Calculated properties

Crystal & Space group & System & Theory & Remark & Result \\
\hline
amorphous Ga-Zn oxide (Ga:Zn = 2:1) & - & O atom (bonded to 2 Ga and 1 Zn; 2.90 Å from the defect) at interstitial H (charge +1; as a hydroxyl; nearest metals Ga at 2.3 Å, Ga at 2.4 Å, Ga at 2.6 Å, Ga at 3.3 Å and Ga at 3.3 Å) & LAK on r2SCAN geometries & such values missed their lab check; a learned potential made the glass & ¹⁷O QCC (C_Q) 5.61 MHz \\
H loss from adsorbed Si$_{2}$H$_{6}$ to give SiH$_{3}$SiH$_{2}$* and H* on the Ni/Si termination of NiSi(111) after preadsorption of 6.9 Cl atoms nm⁻² & - & in-plane cell area 1.16 nm² & rev-vdW-DF2 & this method missed its lab check on clean surfaces' barriers; the surface itself rearranges; any barrier to entering the layer is left out & E$_{TS}$ relative to the gas-phase reactant -0.25 eV \\
aqueous [Y(C2O4)(OH)(H2O)5] & - & dodecahedral, singlet, ligand bound by 2 carboxyl O; ligand, in any protonation state: oxalate & ωB97M-V/SMD//B3LYP-D4 with no outer waters & - & intrinsic atomic orbital (IAO) charge of the Y atom 1.37 e; q$_{IAO}$(ox) -1.52 e; average IAO charge per water ligand 0.15 e; OH ligand charge (IAO) -0.59 e; IAO partial charge of the most positively charged hydrogen atom 0.431 e \\
the gas-phase dissociative ionization e⁻ + Hf(iPr)(NMe2)3 → Hf(NMe2)3 + iPr⁺ + 2 e⁻ & - & - & B2GP-PLYP-D3(BJ)//ωB97X-D3(BJ) & not checked against measurements & reaction threshold energy from thermochemistry at 0 K 10.41 eV \\
gaseous GeCl(NMe2)2 & - & name: chlorobis(dimethylamido)germanium & G0W0@ωB97X-D3(BJ)//ωB97X-D3(BJ) & not checked against measurements & binding energy of occupied level 1, counted from the highest, with levels of like energy grouped 8.0 eV; binding energy of occupied level 2, counted from the highest, with levels of like energy grouped 8.7 eV; binding energy of occupied level 3, counted from the highest, with levels of like energy grouped 8.9 eV; binding energy of occupied level 4, counted from the highest, with levels of like energy grouped 9.8 eV; binding energy of occupied level 5, counted from the highest, with levels of like energy grouped 11.1 eV; binding energy of occupied level 6, counted from the highest, with levels of like energy grouped 11.4 eV \\
a-InGaZnO (In:Ga:Zn = 1:4:1) & - & Ga atom (bonded to 4 O; 3.89 Å from the defect) at interstitial H (charge -1; as a hydroxyl; nearest metals Ga at 2.5 Å, Ga at 2.7 Å, In at 2.7 Å, In at 2.7 Å and Zn at 2.8 Å) & r2SCAN & such values missed their lab check; a learned potential made the glass; metals trap two of the electrons, and in HSE06 such forms are almost never as stable as charge +1; includes a lasting rearrangement of the glass & C_Q (e²qQ/h) of ⁷¹Ga 14.9 MHz; electric field gradient asymmetry parameter 0.85 \\
SiH3(NMe2) adsorbed on amorphous Si3N4 with 4.3 F and 4.3 NH per nm² & - & coverage 0.86 per nm², intact & r2SCAN+rVV10 & one small patch, and a learned potential made the glass; the surface is metastable, as it has a lower form & adsorption-induced deformation energy of the surface 0.02 eV; deformation energy of the adsorbate 0.02 eV; interaction energy between the distorted adsorbate and distorted surface -0.71 eV; nonlocal dispersion contribution to the adsorption energy -0.32 eV \\
zirconium disilicide & Cmcm, orthorhombic & unsupported (110) film with a thickness of 0.84 nm, made, 14 atomic planes, both surfaces truncated at the Si plane 0.37 Å above the next Si plane & r2SCAN & this method missed its lab check on elements' work functions & electron work function 5.09 eV \\
atomic O adsorbed on Si-terminated TaSi2(10-12) precovered with 11.8 O per nm² & - & 1.53 nm² cell & rev-vdW-DF2 & the surface itself rearranges; the layer rearranges into a lower form than its reference; the layer has a lower arrangement that the search missed & minimum bond length from adsorbed-species oxygen to surface silicon 1.68 angstrom \\
reactant complex (RC) for the abstraction IrH(CO)$_{4}$(g) + Cl(g) → Ir(CO)$_{4}$(g) + HCl(g) & - & spin doublet & ωB97M-V//ωB97X-D3(BJ) & not checked against measurements; strong spin-orbit coupling is left out & ΔH(298 K) relative to separated reactants -93.3 kJ mol⁻¹ \\
magnesium monoxide & - & N–vacancy defect pair (N$_{\mathrm{O}}$–Va$_{\mathrm{Mg}}$), charge 0, spin 1/2, about Cs symmetry, nucleus: N with 1 O at 1.42 Å and 3 Mg at 2.10 to 2.21 Å, part of the defect and with the most spin & DD-PBE0 on HSE06 geometries & this charge is never the stable one & ¹⁴N isotropic hyperfine coupling constant 35.9 MHz; ¹⁴N dipolar HFCC A$_{dip}$ (A∥ = A$_{iso}$ + 2A_dip) 36.2 MHz; ¹⁴N nuclear quadrupole coupling constant -8.25 MHz; spin-up minus spin-down electron count in the atom's Voronoi cell 0.717 electrons \\
α-AlF$_{3}$(01$\bar{1}$2), six-coordinated site & - & reaction Al(CF3COO)2* + F* + CF3COOH(g) → Al(CF3COO)3* + HF(g) at a top Al atom (originally bonded to 6 F), surface area of 1.92 nm² per cell & RPBE//r2SCAN+rVV10 & not checked against measurements; a state may be metastable & ΔE$_{uptake}$ of the ligand 2.01 eV \\
amorphous In-Ga-Zn oxide (In:Ga:Zn = 1:2:1) & - & In atom (bonded to 6 O; to 5 O without the defect; 3.78 Å from the defect) at interstitial H (charge -1; as H on metal; nearest metals Zn at 1.6 Å, Ga at 1.8 Å, Ga at 2.6 Å, Ga at 3.2 Å and In at 3.2 Å) & LAK on r2SCAN geometries & such values missed their lab check, which had only other elements; a learned potential made the glass; usually not the lowest form at this charge; includes a lasting rearrangement of the glass; the sign means little, as η is near 1 & ¹¹⁵In NQCC (C_Q) 245 MHz \\
titanium(III) nitride & Fm$\bar{3}$m, cubic & open-type step running in the [11$\bar{2}$] direction on the (111) facet with nitrogen termination, no reconstruction, monolayer-high & PBEsol & the same calculation in r2SCAN+rVV10 missed its lab check; may include a rearrangement that the flat terrace's cell can't make; the unreconstructed terrace may be unstable against steps & step formation energy β per unit length extrapolated to infinite terrace width from 4.5–13.4 Å wide terraces -383.3 meV/Å \\
homogeneous gas-phase protolytic reaction between MoCl$_{3}$F$_{2}$ and HF producing MoCl$_{2}$F$_{3}$ and HCl & - & - & transition-state theory with Eckart tunneling on PBE0-D3(BJ)//ωB97X-D3(BJ) & the same calculation in ωB97M-V missed its lab check on rates; overstated, as the saddle lies below the reactants & common logarithm of the high-pressure limiting rate coefficient in cm³ molecule⁻¹ s⁻¹ at 100 °C -13.2; common logarithm of the high-pressure limiting rate coefficient in cm³ molecule⁻¹ s⁻¹ at 200 °C -13.2; common logarithm of the high-pressure limiting rate coefficient in cm³ molecule⁻¹ s⁻¹ at 300 °C -13.2; common logarithm of the high-pressure limiting rate coefficient in cm³ molecule⁻¹ s⁻¹ at 400 °C -13.1 \\
hafnium diboride & P6/mmm, hexagonal & Re interstitial (Re$_{\mathrm{i}}$) & r2SCAN & not checked against measurements; may not be converged with the cell's size; it pushes an atom of B off its site & solution energy of Re relative to bulk Re 12.01 eV \\